First-principles data

## zinc-blende ZnS (space group F4̄3m, No. 216), P on the S site (P(S)), net magnetization 0 μB (q = +3), 1 μB (q = +2)
r2SCAN results
remark: it has rearranged away from the named sites; one charge is never the lowest (negative U); one charge would lose its carrier to a band; such values missed their lab check
reorganisation energy λ for q = +2, starting at the q = +3 equilibrium geometry: 2.29 eV

## ordered Hf₀.₅Zr₀.₅O₂ (space group Pc, No. 7), N on the O site (N(O)), on the O sublattice with 2 Hf and 2 Zr neighbours, average bond length 2.19 Å, total magnetization 1 μB for q = +4 and 0 μB for q = +3
r2SCAN results
remark: it has rearranged away from the named sites; one charge is never the lowest (negative U); from an extrapolated curve; such values missed their lab check
reorganisation energy λ for q = +4, starting at the q = +3 equilibrium geometry: 1.09 eV
Huang–Rhys factor in charge state +4, starting from the geometry of charge state +3: 29